Calculated properties

According to SevenNet-0 (machine-learned potential), the monoclinic Sr2O5I (100) surface (#5) (film thickness 13.6 Å) has a surface energy of 0.94 J/m2.

At the GGA-PBEsol level, the (110) surface of Ti4FePd3 (P4/mmm) (4.0 Å film) shows a surface energy of 2.03 J/m2.

According to GAM, the orthorhombic AgSn5 (100) surface (#65) (film thickness 10.0 Å) (remark: doubtful: it includes the strain energy of another functional's geometry) has a surface energy of 0.42 J/m2.

According to MEAM (force field), the tetragonal Pt4Cu3 (100) surface (#139) (film thickness 4.1 Å) has a surface energy of 1.86 J/m2.

According to DFT-LDA, the (11-20) surface of ZrTiAs2 (P-3m1) (9.2 Å film) (remark: doubtful: it includes the strain energy of another functional's geometry) has a surface energy of 1.75 J/m2.

At the DFT-LDA level, the (110) surface of alpha-PbO2-type SnO2 (Pbcn) (7.3 Å film) (remark: doubtful: it includes the strain energy of another functional's geometry) shows a surface energy of 1.50 J/m2.

According to N12, the (110) surface of La3NOS2 (C2/m) (7.8 Å film) (remark: doubtful: it includes the strain energy of another functional's geometry) has a surface energy of 0.91 J/m2.

At the WC level, the (100) surface of CaIrSn (P4/nmm) (6.6 Å film) (remark: doubtful: it includes the strain energy of another functional's geometry) shows a surface energy of 0.95 J/m2.

At the r2SCAN+rVV10 level, the tetragonal KNa2VO4 (100) surface (#121) (film thickness 14.3 Å) shows a surface energy of 0.69 J/m2.

According to HSE06 hybrid DFT, the trigonal Ag2CrO2 (10-10) surface (#164) (film thickness 10.1 Å) (remark: doubtful: it includes the strain energy of another functional's geometry) has a surface energy of 0.97 J/m2.

At the r2SCAN meta-GGA level, the monoclinic Mn3Zn2Ga2 (100) surface (#12) (film thickness 4.5 Å) (remark: doubtful: it includes the strain energy of another functional's geometry) shows a surface energy of 1.41 J/m2.

According to r2SCAN+D3(BJ), the cubic NH4At (110) surface (#215) (film thickness 9.2 Å) has a surface energy of 0.21 J/m2.